{"formula": "Si3≡Si• dangling bond near the HfO2/Si(001) interface", "case": "0.6 Å into the Si from interface 1, the upper (001) face of Si against HfO2, total charge 0, reaction: Si-F + H2O → Si-OH + HF", "xc": "RPBE", "remark": "one path at one site in one model; the bonds that change differ from those named; an end point may not be fully relaxed; not checked against measurements", "IS energy vs. isolated neutral passivated site + H2O(g) [eV]": 0.76, "saddle-point energy measured from the neutral passivated site and a gas-phase H2O molecule at infinite separation [eV]": 1.45}
{"formula": "Si dangling bond back-bonded to three C atoms near the interface of SiO2 on the polar (0001) and (000-1) faces of 4H-SiC", "case": "0.8 Å into the 4H-SiC from interface 1, the Si face, (0001), of 4H-SiC against SiO2, total charge 0, reaction: Si-F + H2O → Si-OH + HF", "xc": "RPBE", "remark": "one path at one site in one model; not checked against measurements", "IS energy vs. isolated neutral passivated site + H2O(g) [eV]": 0.36, "saddle-point energy measured from the neutral passivated site and a gas-phase H2O molecule at infinite separation [eV]": 2.91, "relative energy of the final state (zero = neutral passivated site alone + H2O gas) [eV]": 0.71}
{"formula": "a Si dangling bond (backed by three Si) near the interface of SiO2 on Si(001)", "case": "0.7 Å into the Si from interface 2, total charge 0, reaction: Si-H + H2O → Si-OH + H2", "xc": "DFT-r2SCAN", "remark": "one path at one site in one model; not checked against measurements", "IS energy vs. isolated neutral passivated site + H2O(g) [eV]": -0.24, "saddle-point energy measured from the neutral passivated site and a gas-phase H2O molecule at infinite separation [eV]": 1.41, "relative energy of the final state (zero = neutral passivated site alone + H2O gas) [eV]": -0.43}
{"formula": "Si3≡Si• dangling bond near the HfSiO4/Si(001) interface", "case": "0.5 Å into the Si from interface 2, the lower (001) face of Si against HfSiO4, total charge 0, reaction: Si-H + H2O → Si-OH + H2", "xc": "DFT-r2SCAN", "remark": "one path at one site in one model; not checked against measurements", "IS energy vs. isolated neutral passivated site + H2O(g) [eV]": -0.14, "saddle-point energy measured from the neutral passivated site and a gas-phase H2O molecule at infinite separation [eV]": 1.15, "relative energy of the final state (zero = neutral passivated site alone + H2O gas) [eV]": -0.59}
{"formula": "interfacial As dangling bond (two Ga and one As back-bond) in Al2O3 on As-terminated GaAs(001)", "case": "1.6 Å into the GaAs from interface 2, the lower As-terminated (001) face of GaAs against Al2O3, total charge 0, reaction: As-H + H2O → As-OH + H2", "xc": "HISS", "remark": "one path at one site in one model; an end point may not be fully relaxed; the path dips below its start; not checked against measurements", "IS energy vs. isolated neutral passivated site + H2O(g) [eV]": -0.50}